MgIn8Bi6 (#148); r2SCAN+SOC; N(E) within ~0.4 eV of EF: 0.426 states/eV per atom
Ba4Bi2O (#107); r²SCAN; average volume per atom: 37.9 Å3/atom
ZrTiTe4 (#12), nanosheet, 2 monolayers; r2SCAN+D3(BJ); N(E) within ~0.2 eV of EF: 0.270 states/eV per atom
Mg2PtPd3 (#65), neutral antisite platinum on the magnesium sublattice, 36 atoms per supercell; r2SCAN+D3(BJ)-ATM; N(E) within ~0.4 eV of EF: 0.525 states/eV per atom